When tetragonal CaB2Se4 (I4/m) (same cell size and shape as CaB2S4) is calculated with PBEsol, the hole mass (harmonic mean over directions) is 0.574 m_e.
When monoclinic AlCsS2 (C2/c) (uniaxial strain ε = -0.75% along [010]) is calculated with r2SCAN, the hole mass (harmonic mean over directions) is 1.944 m_e, the energy relative to the unstrained cell is 0.135 meV/atom and the uniaxial stress, positive in tension is -0.146 GPa.
We ran PBEsol on Cd2Ta3O8 (C2/m) and found that its density of states within about 0.4 eV of the Fermi level is 0.320 states/eV per atom.
When PdNi2 (P-3m1) is calculated with EAM (force field), the shear modulus (Hill average) is 53.40 GPa, the Young's modulus (Hill average) is 142.6 GPa, the elastic constant C11 is 233.2 GPa, the elastic constant C12 is 108.4 GPa, the elastic constant C13 is 92.16 GPa and the elastic constant C33 is 248.6 GPa.
We ran MACE-MPA-0 (machine-learned potential) on Mn2AuSnS4 (I-42m) and found that its formation energy is -0.4 eV per atom.
When Mn3Pd4In (I4/mmm) (at 8 GPa) is calculated with PBEsol (remark: not the ground state), the volume is 14 Å³ per atom.
We ran r2SCAN on monoclinic Bi5Ir2O12 (C2/m) (+0.75% shear deformation between [001] and [010]) and found that its mean distance to the nearest neighbour is 2.171 Å, its shortest distance from O to its first shell of neighbours is 1.978 Å and its longest distance from O to its first shell of neighbours is 2.459 Å.
When rhombohedral HgMgNa2F6 (R3) is calculated with SevenNet-0 (machine-learned potential), the volume is 14 Å³ per atom.
We ran r2SCAN on C15 HfNi2 (Fd-3m) and found that its Poisson's ratio (Hill average) is 0.291, its longitudinal speed of sound in a polycrystal is 5.133 km/s, its transverse speed of sound in a polycrystal is 2.786 km/s and its elastic Debye temperature is 388.9 K.
We ran rev-vdW-DF2 on trigonal V2Sn2STe7 (P3m1) and found that its magnetic moment is 0.1 μB per atom.
We ran GFN1-xTB (tight binding) on Pb3CdSe4 (R-3m) and found that its elastic constant C44 is 33.09 GPa, its Poisson's ratio (Hill average) is 0.346, its longitudinal speed of sound in a polycrystal is 3.553 km/s, its transverse speed of sound in a polycrystal is 1.725 km/s and its elastic Debye temperature is 195.6 K.
When monoclinic CrZr5N6 (C2/m) is calculated with PBEsol+DMFT (remark: not the ground state), the largest lasting moment of a d shell in the paramagnet is 2.523 μB and the largest instantaneous moment of a d shell is 2.804 μB.